{"compound": "MgCo2Al intermetallic", "space_group": "P4/mmm", "method": "r2SCAN", "elastic constant (C11) [GPa]": 176, "elastic constant (C12) [GPa]": 37.5, "elastic constant (C13) [GPa]": 58.1, "elastic constant (C33) [GPa]": 156, "elastic constant (C44) [GPa]": 112, "elastic constant (C66) [GPa]": 89.2}
{"compound": "Ni2HfSn intermetallic", "space_group": "P63/mmc", "method": "r2SCAN", "unscreened plasma energy of free electrons [eV]": 3.62, "least unscreened plasma energy over polarisations [eV]": 2.48, "lowest plasmon [eV]": 14.16, "sunlight absorbed by an opaque piece [%]": 50, "daylight through a 10 nm film [%]": 29, "width of hyperbolic range [eV]": 0.00}
{"compound": "Nb3V intermetallic", "space_group": "Cmcm", "method": "r2SCAN", "mean spins with what they induce (V) [μB]": 1.72}
{"compound": "chalcopyrite AgGaSe2", "method": "r2SCAN", "mean Bader charge (Ag) [e]": 0.35, "mean Bader charge (Ga) [e]": 1.09, "mean Bader charge (Se) [e]": -0.72}
{"compound": "Pb4Pt2Sb2O13", "space_group": "Imm2", "system": "121Sb nuclear gamma resonance (NGR) spectrum", "method": "r2SCAN", "isomer shift against InSb (Sb) [mm/s]": 7.55, "quadrupole coupling (Sb) [mm/s]": -2.62, "field gradient Vzz (Sb) [×10²¹ V/m²]": 5.98, "field gradient's asymmetry (Sb)": 0.25}
{"compound": "Ti2TaNi2Al5 intermetallic", "space_group": "P4/mbm", "method": "r2SCAN", "interband ε2 (0.5 eV)": 70, "interband ε2 (0.75 eV)": 50, "interband ε2 (1 eV)": 43, "interband ε2 (1.25 eV)": 29, "interband ε2 (1.5 eV)": 23, "interband ε2 (2 eV)": 20}
{"compound": "tantalum nickel antimonide (TaNi9Sb2)", "space_group": "P4/mmm", "method": "r2SCAN", "mean Bader charge (Ta) [e]": 1.36, "mean Bader charge (Ni) [e]": -0.20, "mean Bader charge (Sb) [e]": 0.24}
{"compound": "C4H12CuN2O6", "space_group": "C2/c", "method": "HSE06", "calculated band gap [eV]": 4.22}
{"compound": "C10H8ClN3O2", "space_group": "P-1", "method": "r2SCAN+rVV10", "gap slope with pressure [meV/GPa]": -192, "calculated gap slope with log volume [eV]": 2.00, "calculated least direct gap slope with log volume [eV]": 1.22, "hydrostatic bulk modulus [GPa]": 10.4}
{"compound": "(NH4)2SrFe(CN)6·2H2O", "space_group": "C2/c", "method": "r2SCAN+rVV10", "electron density of states mass [m_e]": 2.9, "effective density of conduction states at 300 K [per cm³]": 1.3e+20, "distance to the next conduction band [eV]": 0.01, "hole mass [m_e]": 11, "hole density of states mass [m_e]": 7.3, "effective density of valence states at 300 K [per cm³]": 5e+20}
{"compound": "Ba3InSe4Cl", "space_group": "I4/mcm", "method": "r2SCAN+rVV10", "electron density of states mass [m_e]": 0.50, "effective density of conduction states at 300 K [per cm³]": 8.8e+18, "distance to the next conduction band [eV]": 0.30, "hole mass [m_e]": 1.3, "hole density of states mass [m_e]": 1.6, "effective density of valence states at 300 K [per cm³]": 5e+19}
{"compound": "Cd(OH)2", "space_group": "Cm", "method": "r2SCAN shifted to the HSE06 gap", "refractive index at 589 nm (perpendicular to the bc plane)": 1.76, "refractive index at 589 nm (along b)": 1.77, "refractive index at 589 nm (along c)": 1.78, "experiment": "Cd(OH)2 (P-3m1): refractive index 1.802 (at 589 nm, in the basal plane), refractive index 1.7 (at 589 nm, along c)"}
{"compound": "Cs3Ag2I7", "space_group": "I4/mmm", "method": "r2SCAN+rVV10", "states at Fermi level with spin-orbit coupling [per eV per atom]": 0.26}
{"compound": "C6H8Cl2N4O8", "space_group": "P21/c", "method": "r2SCAN+rVV10", "nearest neighbours (H–N) [Å]": 1.02, "nearest neighbours (C–H) [Å]": 1.08, "nearest neighbours (C–C) [Å]": 1.40, "nearest neighbours (O–Cl) [Å]": 1.44}
{"compound": "Y3BO6", "space_group": "Cmc21", "method": "r2SCAN", "bulk modulus [GPa]": 148}
{"compound": "Y3Cu4Ge2", "space_group": "P-62m", "method": "r2SCAN", "colour CIELAB (L*)": 74, "colour CIELAB (a*)": -1, "colour CIELAB (b*)": -2, "colour CIELAB (C*)": 3}